| crystal | system | theory | remark | E_t − E_v (-1/-2), In₀.₅Ga₀.₅As [eV] | trap level (-1/-2) below E_C of In₀.₅Ga₀.₅As [eV] | (-1/-2) charge transition level above the a-Al₂O₃ VBM [eV] | (-1/-2) charge transition level below the CBM of amorphous Al₂O₃ [eV] |
|---|---|---|---|---|---|---|---|
| interstitial O near the Al₂O₃–In₀.₅Ga₀.₅As(001) interface (As-terminated In₀.₅Ga₀.₅As) | 0.4 Å into the In0.5Ga0.5As from interface 1, the upper As-terminated (001) face of In0.5Ga0.5As against Al2O3, bonded to 3 Al at charge 0, bonded to 3 Al at charge -2 | HSE06 hybrid DFT | one site in one model; the glass itself may hold the carrier; the defect moves or rebonds away from this site; its depth differs with its charge; this method missed its lab check | 0.50 | 0.02 | 4.52 | 0.92 |